Simulation summary

With r²SCAN, we obtain for tetragonal GaMnAg2S4 in I-4 an average Bader volume per Ag atom of 21.3 Å³, an average Bader volume per Mn atom of 13.2 Å³, an average Bader volume per Ga atom of 12.5 Å³ and an average Bader volume per S atom of 26.2 Å³.
With r²SCAN, we obtain for orthorhombic Zn2CoZr in Cmcm an average Bader volume per Zr atom of 15.0 Å³, an average Bader volume per Co atom of 15.2 Å³ and an average Bader volume per Zn atom of 15.1 Å³.
With r²SCAN, we obtain for orthorhombic InZn2ZrHf in Amm2 an average Bader volume per Hf atom of 17.1 Å³, an average Bader volume per Zr atom of 16.8 Å³, an average Bader volume per Zn atom of 17.3 Å³ and an average Bader volume per In atom of 24.6 Å³.
With r²SCAN, we obtain for cubic PdYBa2O6 in Fm-3m an average Bader volume per Ba atom of 22.5 Å³, an average Bader volume per Y atom of 11.6 Å³, an average Bader volume per Pd atom of 10.1 Å³ and an average Bader volume per O atom of 13.1 Å³.
Calculations on C2H8N4O4Se in P-1 with r2SCAN+rVV10 yield an average Bader volume per C atom of 4.2 Å³, an average Bader volume per H atom of 2.4 Å³, an average Bader volume per O atom of 16.7 Å³, an average Bader volume per N atom of 15.9 Å³ and an average Bader volume per Se atom of 15.7 Å³.
With r²SCAN, we obtain for monoclinic AlGa2Zr2 in C2/m an average Bader volume per Zr atom of 16.5 Å³, an average Bader volume per Ga atom of 22.8 Å³ and an average Bader volume per Al atom of 12.8 Å³.
Calculations on trigonal MoNbAgO6 in P-31c with r²SCAN yield an average Bader volume per Ag atom of 17.5 Å³, an average Bader volume per Nb atom of 9.1 Å³, an average Bader volume per Mo atom of 8.6 Å³ and an average Bader volume per O atom of 13.5 Å³.
Calculations on Cs3NbF6 in P-1 with r²SCAN yield an average Bader volume per Cs atom of 36.1 Å³, an average Bader volume per Nb atom of 13.0 Å³ and an average Bader volume per F atom of 17.1 Å³.
Calculations on triclinic PuCsI6 in P-1 with r2SCAN+U yield an average Bader volume per Cs atom of 43.0 Å³, an average Bader volume per Pu atom of 21.1 Å³ and an average Bader volume per I atom of 54.0 Å³.
With r2SCAN+rVV10, we obtain for orthorhombic potassium zinc chloride in Pna21 an average Bader volume per K atom of 21.7 Å³, an average Bader volume per Zn atom of 12.2 Å³ and an average Bader volume per Cl atom of 33.8 Å³.
With r2SCAN+U, we obtain for BaFeMo2O8 in C2/m an average Bader volume per Ba atom of 24.7 Å³, an average Bader volume per Fe atom of 9.2 Å³, an average Bader volume per Mo atom of 11.3 Å³ and an average Bader volume per O atom of 17.7 Å³.
With r²SCAN, we obtain for Dy(HCO2)3 in R3m an average Bader volume per Dy atom of 13.3 Å³, an average Bader volume per H atom of 4.2 Å³, an average Bader volume per C atom of 5.6 Å³ and an average Bader volume per O atom of 13.2 Å³.
With r2SCAN+rVV10, we obtain for NiIrTe4 in P2/m an average Bader volume per Ni atom of 12.9 Å³, an average Bader volume per Ir atom of 20.0 Å³ and an average Bader volume per Te atom of 27.3 Å³.
Calculations on orthorhombic Pb8O14B4 in Aea2 with r²SCAN yield an average Bader volume per Pb atom of 25.5 Å³, an average Bader volume per B atom of 1.6 Å³ and an average Bader volume per O atom of 15.4 Å³.
Calculations on NiCu2Zn2 in Cmmm with r²SCAN yield an average Bader volume per Ni atom of 11.8 Å³, an average Bader volume per Cu atom of 13.1 Å³ and an average Bader volume per Zn atom of 11.6 Å³.
Calculations on monoclinic AgC5O3NH4S in C2 with r2SCAN+rVV10 yield an average Bader volume per Ag atom of 20.9 Å³, an average Bader volume per C atom of 9.8 Å³, an average Bader volume per O atom of 16.1 Å³, an average Bader volume per N atom of 12.2 Å³, an average Bader volume per H atom of 5.2 Å³ and an average Bader volume per S atom of 5.0 Å³.
With r2SCAN+rVV10, we obtain for Pb2I3Cl in P-3m1 an average Bader volume per Pb atom of 26.3 Å³, an average Bader volume per I atom of 50.3 Å³ and an average Bader volume per Cl atom of 36.3 Å³.
Calculations on orthorhombic Al3CuRu2 in Cmmm with r²SCAN yield an average Bader volume per Ru atom of 23.4 Å³, an average Bader volume per Cu atom of 15.4 Å³ and an average Bader volume per Al atom of 5.5 Å³.
Calculations on tetragonal In2MgCa2 in P4/mbm with r²SCAN yield an average Bader volume per Ca atom of 16.6 Å³, an average Bader volume per Mg atom of 15.7 Å³ and an average Bader volume per In atom of 48.7 Å³.
With r²SCAN, we obtain for triclinic TiHf7O16 in P1 an average Bader volume per Hf atom of 9.8 Å³, an average Bader volume per Ti atom of 7.2 Å³ and an average Bader volume per O atom of 11.8 Å³.
Calculations on K2RuONBr5 in Pnma with r2SCAN+rVV10 yield an average Bader volume per K atom of 22.4 Å³, an average Bader volume per Ru atom of 13.6 Å³, an average Bader volume per O atom of 14.6 Å³, an average Bader volume per N atom of 10.9 Å³ and an average Bader volume per Br atom of 36.1 Å³.
With r²SCAN, we obtain for trigonal EuAs2O6 in P-31m an average Bader volume per Eu atom of 18.5 Å³, an average Bader volume per As atom of 6.1 Å³ and an average Bader volume per O atom of 13.5 Å³.
With r²SCAN, we obtain for tetragonal Al3Pd12Nb in P4/mmm an average Bader volume per Nb atom of 12.4 Å³, an average Bader volume per Pd atom of 16.7 Å³ and an average Bader volume per Al atom of 7.6 Å³.
With r²SCAN, we obtain for hexagonal Pb4Pu5 in P63/mcm an average Bader volume per Pu atom of 25.4 Å³ and an average Bader volume per Pb atom of 33.7 Å³.